Simulation summary

MACE-MPA-0 (machine-learned potential) gives Nb2V2CN3 [Cmmm, no. 65] a G_Hill of 119.7 GPa, a Hill-averaged Young's modulus of 316.1 GPa, a Poisson's ratio (Voigt–Reuss–Hill average) of 0.320, a polycrystalline P-wave velocity of 7.990 km/s, a shear sound speed (polycrystalline) of 4.107 km/s and a θ_D^el of 635.7 K.
r²SCAN predicts that Pb2CuWO6 [C2/m, no. 12] has a volume of 12.8 A^3/atom.
PBEsol gives Nb3V3RhGa [R3, no. 146] a ΔH_f of -0.24 eV/atom.
PET-OMAD-S (machine-learned potential) predicts that In3As2Sb [Immm] (+2% biaxial strain in the (001) plane) has a total energy per atom referenced to zero strain of 4.511 meV/atom and a ⟨σ_∥⟩ (tension positive) of 1.472 GPa.
EAM (force field) predicts that Ta5Fe [P4/mmm] (remark: without LO-TO splitting) has a highest optical phonon frequency at Γ of 198 cm-1.
MACE-MPA-0 (machine-learned potential) gives Mn2PtIn3 [P4/mmm, no. 123] a ΔH_f of 0.00 eV/atom.
HSE06+D3(BJ) gives C22H12N2O2S [P-1, no. 2] (at a pressure of 2 GPa) a theoretical minimum direct band gap of 1.289 eV.
TM gives CoNiAgAl3 [P4mm, no. 99] a DOS within ~0.4 eV of E_F of 0.336 states/eV per atom, a spin polarization near E_F of 12.44 % and a maximum local spin moment of 0.643 Bohr magnetons.